DFT results

At the DFT-PBE level, TlGaSeTe (space group P4/mbm) shows an enthalpy of formation of -0.46 eV atom⁻¹.